Computed values

Calculations on monoclinic As4 Cs4 Ni1 Pd1 (C2/m) with PBEsol yield a formation energy from the elements of -0.48 eV per atom. Calculations on Ga4Al4P7As (P3m1) (+1% uniaxial strain along [0001]) with PBE+D3(BJ) yield an orientationally averaged effective hole mass (harmonic average) of 0.286 m_0. Calculations on orthorhombic ordered Ge0.625Si0.375 (Pmm2) (-1.5% uniaxial strain along [100]) with Tersoff (force field) yield a volume of 21.4 Å³/atom. With PBEsol, we obtain for rhombohedral B1 C1 Ru2 (R-3m) a DOS near EF (about ±0.2 eV) of 0.486 states/eV per atom and a ⟨vF⟩ of 4.441 10⁵ m/s. With PBEsol, we obtain for tetragonal Co4 Fe5 Ni1 (P4/mmm) (+1% biaxial strain in the (001) plane, other dimensions held) a DOS near EF (about ±0.2 eV) of 0.938 states/eV per atom, a spin polarization around the Fermi energy of -69.82 %, a largest on-site spin moment of 2.741 μ_B and a half-trace of the in-plane stress tensor (compression negative) of 4.421 GPa. With PBE0@PBE, we obtain for tetragonal Al2 La1 O6 Y1 (P4/mmm) a computed band-gap energy of 5.61 eV. Calculations on trigonal Al1 As2 In2 N1 (P3m1) (at 4.5 GPa) with PBE yield a lattice parameter a of 3.835 Å, a c-axis lattice parameter of 9.965 Å, a volumetric mass density of 5.502 g/cm^3 and a mean nearest-neighbor separation of 2.343 Å. Calculations on monoclinic C5 N1 Nb2 Ta2 V2 (Pm) (+2% biaxial strain in the (001) plane, other dimensions held) with PBEsol yield a mean nearest-neighbor separation of 2.103 Å, a shortest Nb–X distance (X in the first shell) of 2.169 Å and a longest Nb bond length in the first coordination shell of 2.202 Å.